Calculated properties

Calculations on monoclinic NbSn2Se6 (No. 12) (under 1.5 GPa) with LAK yield a near-Fermi-level density of states (DOS, window half-width ≈ 0.2 eV) of 0.191 states/eV per atom.

With r2SCAN+D3(BJ), we obtain for RuCu2O5 (I4mm) a near-Fermi-level density of states (DOS, window half-width ≈ 0.2 eV) of 0.225 states/eV per atom.

Calculations on orthorhombic TaWMo4CuIr (No. 25) ((010) biaxial strain, ε = +2%) with HISS (remark: doubtful: the average over energy may be far from the value at the Fermi level itself, and can even change the other way) yield a near-Fermi-level density of states (DOS, window half-width ≈ 0.2 eV) of 0.598 states/eV per atom.

Calculations on rhombohedral Ta2Nb2VC5 (No. 160) ((0001) biaxial strain, ε∥ = +1.5%, ε⊥ = 0) with DFT (PBEsol) yield a near-Fermi-level density of states (DOS, window half-width ≈ 0.2 eV) of 0.390 states/eV per atom and an average of the two in-plane principal stresses (tension taken as positive) of 10.64 GPa.